Formula; Functional; Remark; Base-10 logarithm of the compensating charge per cubic centimeter
Ga-doped Ge (10^19.9 cm⁻³) grown at 600 °C; VASP (PBEsol with hybrid band edges); an upper limit; 12
Nb-doped WS2 (10^20.7 cm⁻³) grown at 1100 °C with an anion share of 0.9; VASP (PBEsol with hybrid band edges); an upper limit; 12
SnS, doped with 10^18.35 cm⁻³ Na, grown at 380 °C with anion share 1; our DFT code (r²SCAN); an upper limit; 12